Computed values

spinel ZnGa2O4 (Fd-3m), +3% uniaxial strain along [110] by HSE06 -> crystal density 6.092 g/cm^3, mean nearest-neighbor separation 1.974 Å, minimum first-shell coordination distance d_min of Ga 1.971 Å, maximum distance from Ga to its first-shell neighbors 2.014 Å, mean lateral strain ε_lat -0.872 % [measured: unstrained ZnGa2O4 (Fd-3m): density = 6.1544 g/cm³]
trigonal Li2BaSe2 (P-3m1) by r2SCAN -> crystal density 4.015 g/cm^3, mean nearest-neighbor separation 2.703 Å, lattice parameter along the a axis 4.458 Å, lattice parameter c 7.428 Å, mean distance between the selenium site and the 4 closest atoms 2.674 Å
trigonal La3Sb2Se (P-3m1) by r2SCAN -> crystal density 6.202 g/cm^3, mean nearest-neighbor separation 3.191 Å, lattice parameter along the a axis 4.548 Å, lattice parameter c 11.05 Å, mean distance between the lanthanum site and the 6 closest atoms 3.208 Å
hexagonal InHAt2 (P63/mmc) by rVV10 -> crystal density 7.647 g/cm^3, mean nearest-neighbor separation 2.895 Å, lattice parameter along the a axis 3.783 Å, lattice parameter c 18.78 Å, mean distance between the indium site and the 3 closest atoms 2.184 Å
tetragonal Na2BaSiS4 (I-42m) by r2SCAN -> crystal density 2.863 g/cm^3, mean nearest-neighbor separation 2.423 Å, lattice parameter along the a axis 7.064 Å, lattice parameter c 7.895 Å, d_avg (S site to first-shell neighbours) 2.137 Å
defect chalcopyrite ZnGa2Te4 (I-4) by r2SCAN -> crystal density 5.512 g/cm^3, mean nearest-neighbor separation 2.643 Å, lattice parameter along the a axis 6.018 Å, lattice parameter c 11.90 Å, mean distance between the zinc site and the 4 closest atoms 2.662 Å [measured: density = 5.67 g/cm³ (defect chalcopyrite, structure type marked uncertain), a = 5.937 Å (thiogallate)]
tetragonal W2Ni6MgZn3 (I4mm) by r2SCAN -> crystal density 10.53 g/cm^3, mean nearest-neighbor separation 2.536 Å, lattice parameter along the a axis 3.784 Å, lattice parameter c 20.71 Å, average distance d_avg from Zn to the 12 nearest atoms 2.574 Å, average distance d_avg from Mg to the 12 nearest atoms 2.612 Å
TaNb4N5 (Amm2) by r2SCAN -> crystal density 9.532 g/cm^3, mean nearest-neighbor separation 2.221 Å, lattice parameter along the a axis 2.878 Å, cell length b 14.75 Å, lattice parameter c 5.109 Å, mean distance between the niobium site and the 6 closest atoms 2.235 Å
Rb2AgInF6 (Fm-3m) by HSE06 -> crystal density 4.604 g/cm^3, mean nearest-neighbor separation 2.334 Å, lattice parameter along the a axis 9.014 Å, mean distance between the silver site and the 6 closest atoms 2.432 Å [measured: a = 8.897 Å (cubic elpasolite)]
In2AlGaSe4 (C2) by PBEsol -> crystal density 5.348 g/cm^3, mean nearest-neighbor separation 2.600 Å, lattice parameter along the a axis 10.11 Å, cell length b 8.034 Å, lattice parameter c 6.211 Å, cell angle beta (conventional cell) 127.7 degrees
monoclinic Ba3SrPd4Ag2 (C2) by r2SCAN -> crystal density 7.220 g/cm^3, mean nearest-neighbor separation 2.961 Å, lattice parameter along the a axis 7.560 Å, cell length b 9.356 Å, lattice parameter c 7.556 Å, cell angle beta (conventional cell) 100.9 degrees
tetragonal NbFePt2 (P4/mmm) by r2SCAN -> crystal density 15.00 g/cm^3, mean nearest-neighbor separation 2.737 Å, lattice parameter along the a axis 3.870 Å, lattice parameter c 3.982 Å, mean distance between the iron site and the 12 closest atoms 2.763 Å